zinc-blende Ge0.5Si0.5 (F-43m, cubic), Ni_Si center, modeled as ordered, uncharged defects at 1E20/cm³ by r2SCAN + T-matrix and Boltzmann transport (remark: this method missed its lab check; rough, as its electronic state depends on the k-points; the real, disordered material conducts heat much less well) => κ_lat at 300 K with the defects modeled as pure mass disorder 105 W/m·K, lattice thermal conductivity κL at 300 K including only the force-constant perturbation of the defect 23.2 W/m·K
rock-salt MgO, Zr_Mg center, defects of charge +2, ignoring scattering from mobile carriers by HSE06 (partly with r2SCAN force constants) + T-matrix and Boltzmann transport (remark: the same calculation in r2SCAN missed its lab check on dopants that give free carriers; the defect's scattering is probably a little low) => phononic thermal conductivity at 300 K with 1 × 10¹⁷ defects per cubic centimeter 54.8 W/m·K, lattice thermal conductivity at 300 K for a defect concentration of 1 × 10¹⁸ cm⁻³ 54.6 W/m·K, kL (300 K, defect conc. 1e19 cm⁻³) 52.3 W/m·K, lattice thermal conductivity (LTC) with 1 × 10^20 defects/cm^3 at T = 300 K 40.1 W/m·K, κL at 300 K with 1 × 10²¹ defects/cm³ 19.3 W/m·K
B3 AlSb, Sn_Al center, [defect] = 1×10²⁰ cm⁻³, q = +1, ignoring scattering from mobile carriers by r2SCAN + T-matrix and Boltzmann transport (remark: this method missed its lab check on dopants that give free carriers) => κ_lat at 300 K with the defects modeled as pure mass disorder 34.6 W/m·K
wurtzite AlN (P63mc, hexagonal), O_i center, q = +1, S = 1/2, no electron-phonon scattering, orientational average by r2SCAN + T-matrix and Boltzmann transport (remark: this method missed its lab check on dopants that give free carriers; the defect's scattering is probably a little low; leaves out scattering by the defect's spin or reorientation) => phononic thermal conductivity at 300 K with 1 × 10¹⁷ defects per cubic centimeter 344 W/m·K, lattice thermal conductivity at 300 K for a defect concentration of 1 × 10¹⁸ cm⁻³ 339 W/m·K, kL (300 K, defect conc. 1e19 cm⁻³) 301 W/m·K, lattice thermal conductivity (LTC) with 1 × 10^20 defects/cm^3 at T = 300 K 185 W/m·K, κL at 300 K with 1 × 10²¹ defects/cm³ 76.6 W/m·K